r2SCAN+rVV10 with HSE06 band edges run on ZrC(100)/1L-PbI2 junction (remark: this method failed a lab check: a barrier's change between two contacts, against spectra) finished: hole injection barrier = 2.92 eV
r2SCAN with hybrid band edges run on amorphous Hf2La2O7 on a GaN substrate (remark: a learned potential made the glass) finished: band offset VBM(GaN) − VBM(Hf2La2O7) = 0.696 eV
r2SCAN with HSE06 band edges run on amorphous SiO2 with an AlW overlayer (remark: a learned potential made the glass; doubtful) finished: hole injection barrier = 5.25 eV
r2SCAN with HSE06 band edges run on amorphous ZrO2 with a Sb3Al overlayer (remark: a learned potential made the glass; doubtful) finished: hole injection barrier = 3.88 eV
r2SCAN with HSE06 band edges run on Sr3Hf on amorphous HfO2 (remark: a learned potential made the glass; doubtful) finished: hole injection barrier = 4.67 eV
r2SCAN+rVV10 with HSE06 band edges run on PtGe2(010) contact on Ge4As2Te7(0001) (remark: this method failed a lab check: a barrier's change between two metals on one substrate) finished: hole injection barrier = 0.134 eV
r2SCAN+rVV10 with HSE06 band edges run on monolayer PbI2 on Cu(110) (remark: this method failed a lab check: a barrier's change between two contacts, against spectra) finished: hole injection barrier = 2.79 eV
r2SCAN with HSE06 band edges run on amorphous HfO2 with a GaRu overlayer (remark: a learned potential made the glass; doubtful) finished: hole injection barrier = 3.90 eV
r2SCAN with HSE06 band edges run on HfRh on amorphous Al2O3 (remark: a learned potential made the glass; doubtful) finished: hole injection barrier = 4.41 eV
r2SCAN with HSE06 band edges run on amorphous Al2O3 with a Hf3Fe overlayer (remark: a learned potential made the glass; doubtful) finished: hole injection barrier = 4.72 eV
r2SCAN with HSE06 band edges run on amorphous SiO2 with a Mo3Nb overlayer (remark: a learned potential made the glass; doubtful) finished: hole injection barrier = 5.16 eV
r2SCAN with HSE06 band edges run on amorphous Al2O3 with an Ir3Ca overlayer (remark: a learned potential made the glass; doubtful) finished: hole injection barrier = 4.84 eV